Calculated properties

1. La3Al in Pm-3m: DFT-LDA ΔH$_{f}$ -0.2 eV/atom